DFT results

| Crystal | System | Theory | Theoretical band gap Eg [eV] |
|---|---|---|---|
| tetragonal perovskite PbTiO3 | +0.75% (100) biaxial strain | PBEsol | 1.63 |